GaN (gallium nitride), Ga-site Ir, charge -1, spin 3/2, about C3v symmetry, nucleus: Ir with 4 N at 2.11 to 2.14 Å, part of the defect and with the most spin by HSE06 (remark: transition-metal guests' couplings missed their lab check; much of the isotropic part may be the PAW potential's error; the PAW potential made test molecules' isotropic parts too large; the orbital term is left out, and may be large; the isotropic part lacks core polarization; in a test radical the isotropic part was over 25% off the all-electron value) => smallest-magnitude principal value of the ¹⁹³Ir hyperfine tensor -61.9 MHz, ¹⁹³Ir A-tensor principal component (middle by magnitude) -65.6 MHz, principal ¹⁹³Ir hyperfine coupling constant (largest in magnitude) -65.6 MHz
α-Al2O3 (R-3c), Ir on Al's site, charge +2, spin 1, about C1 symmetry, nucleus: Ir with 6 O at 1.87 to 1.98 Å, part of the defect and with the most spin by HSE06 (remark: transition-metal guests' couplings missed their lab check; much of the isotropic part may be the PAW potential's error; the PAW potential made test molecules' isotropic parts too large; the orbital term is left out, and may be large; the isotropic part lacks core polarization; in a test radical the isotropic part was over 25% off the all-electron value) => smallest-magnitude principal value of the ¹⁹³Ir hyperfine tensor -55.3 MHz, ¹⁹³Ir A-tensor principal component (middle by magnitude) -86.4 MHz, principal ¹⁹³Ir hyperfine coupling constant (largest in magnitude) -90.2 MHz
rutile germanium dioxide, Ge-site Ir, charge 0, spin 1/2, about D2h symmetry, nucleus: Ir with 6 O at 1.94 to 1.97 Å, part of the defect and with the most spin by HSE06 (remark: transition-metal guests' couplings missed their lab check; much of the isotropic part may be the PAW potential's error; the PAW potential made test molecules' isotropic parts too large; the orbital term is left out, and may be large; the isotropic part lacks core polarization; in a test radical the isotropic part was over 25% off the all-electron value) => smallest-magnitude principal value of the ¹⁹³Ir hyperfine tensor -51.7 MHz, ¹⁹³Ir A-tensor principal component (middle by magnitude) -53.6 MHz, principal ¹⁹³Ir hyperfine coupling constant (largest in magnitude) -120 MHz
tetragonal SrTiO3 (I4/mcm), Ir on Ti's site, charge +1, spin 1, about C1 symmetry, nucleus: Ir with 6 O at 1.88 to 1.98 Å, part of the defect and with the most spin by HSE06 (remark: transition-metal guests' couplings missed their lab check; much of the isotropic part may be the PAW potential's error; the PAW potential made test molecules' isotropic parts too large; some of the distortion may be the host's own; the orbital term is left out, and may be large; the isotropic part lacks core polarization; in a test radical the isotropic part was over 25% off the all-electron value) => smallest-magnitude principal value of the ¹⁹³Ir hyperfine tensor -56.6 MHz, ¹⁹³Ir A-tensor principal component (middle by magnitude) -87.8 MHz, principal ¹⁹³Ir hyperfine coupling constant (largest in magnitude) -87.9 MHz